Calculated properties

* LiTiPdIn (F-43m): DFT-HSE06 computed minimum direct band gap 1.381 eV
* TiCu2Al (F-43m): DFT-PBEsol computed E_g 0.00 eV
* sodium nickelate (P21/c), +3% shear deformation between [100] and [010]: HSE12s computed E_g 2.48 eV
* Pb3SnS4 (P4/mmm): HISS V/N 25.9 A^3/atom
* Rh2CuSi2 (P4/mbm): DFT-PBEsol density of states within about 0.2 eV of the Fermi energy 0.215 states/eV per atom, polycrystalline shear modulus in the Voigt-Reuss-Hill approximation 67.92 GPa, Young's modulus (Voigt–Reuss–Hill average) 184.6 GPa, elastic constant C11 277.7 GPa, elastic constant C12 211.2 GPa, elastic constant C13 147.0 GPa
* RbNa2TaSe4 (I-42m): DFT-HSE06 computed E_g 2.90 eV
* InAl4P4Sb (R3m): DFT-HSE06 computed E_g 0.93 eV
* La2Ag2O5 (C2/m), -4.5% equibiaxial strain in (100): DFT-r2SCAN density of states within about 0.2 eV of the Fermi energy 0.283 states/eV per atom, elastic strain energy 44.85 meV per atom, direction-averaged in-plane stress σ_ip (positive for tension) -10.92 GPa
* LiNiH3 (Pm-3m): DFT-PBEsol (remark: without LO-TO splitting) top zone-centre optical mode 1772 cm-1
* Cu2OSe (Cc): DFT-r2SCAN density of states within about 0.2 eV of the Fermi energy 0.857 states/eV per atom
* GaAl2Sb3 (P3m1), under 6 GPa: PET-OMAD-S (machine-learned potential) V/N 26.3 A^3/atom
* Nb2GaC MAX phase (P63/mmc), +2.4% biaxial strain in the (11-20) plane: r2SCAN+D3(BJ)-ATM density of states within about 0.2 eV of the Fermi energy 0.432 states/eV per atom, elastic strain energy 18.02 meV per atom, direction-averaged in-plane stress σ_ip (positive for tension) 8.172 GPa
* Hf2Co (I4/mcm): DFT-PBEsol (remark: without LO-TO splitting) top zone-centre optical mode 226 cm-1
* Hf3ZrCN3 (I4mm): TPSS computed E_g 0.00 eV
* diindium pentatelluride (I4/m): DFT-r2SCAN lowest optical phonon frequency at Γ (imaginary shown as negative) 45.86 cm-1, mean clamped-ion dielectric constant 11.40, long-wavelength index of refraction (isotropic average) 3.377
* AuIrSe2 (R-3m): LC-ωPBE computed minimum direct band gap 7.035 eV